Calculated properties

ScPt2Al (Fm-3m)
functional: r²SCAN, for the best-conducting or the mean polarisation
remark: above a zero of ε1 at 2.52 eV that is too damped to count
energy of the first plasmon for the polarisation of highest conductivity or averaged over polarisations: 14.71 eV

MoFeP2 (P63/mmc)
functional: r²SCAN, for the best-conducting or the mean polarisation
energy of the first plasmon for the polarisation of highest conductivity or averaged over polarisations: 22.76 eV